Calculated properties

Q: What does Slack's formula on r²SCAN's elastic constants give for the sodium lithium bromide NaLi2Br3 (No. 164)?
A: The Slack-model lattice thermal conductivity κL at 300 K is 3.0 W/(m K).

Task: estimate the Slack's formula on r²SCAN's elastic constants result for the yttrium niobium oxide YNb3O6 (No. 189).
Answer: Slack-model lattice thermal conductivity κL at 300 K 20.5 W/(m K)

Task: estimate the Slack's formula on r²SCAN's elastic constants result for CaZnNF (No. 166).
Answer: Slack-model lattice thermal conductivity κL at 300 K 11.8 W/(m K)

Task: estimate the Slack's formula on r²SCAN+rVV10's elastic constants result for PdZrSe2S2 (No. 164).
Answer: Slack-model lattice thermal conductivity κL at 300 K 3.2 W/(m K)

Task: estimate the Slack's formula on r²SCAN+rVV10's elastic constants result for the cesium palladium thallium arsenide CsPdTlAs2 (No. 63).
Answer: Slack-model lattice thermal conductivity κL at 300 K 0.3 W/(m K)

Task: estimate the Slack's formula on PBEsol's elastic constants result for the lanthanum cobalt gallium oxide La2CoGaO6 (No. 148).
Answer: Slack-model lattice thermal conductivity κL at 300 K 1.9 W/(m K)

Q: What does Slack's formula on r²SCAN's elastic constants give for PtSiS (No. 198)?
A: The Slack-model lattice thermal conductivity κL at 300 K is 14.2 W/(m K).

Task: estimate the Slack's formula on r²SCAN+rVV10's elastic constants result for the calcium gallium aluminum arsenide CaGaAlAs2 (No. 160).
Answer: Slack-model lattice thermal conductivity κL at 300 K 6.8 W/(m K)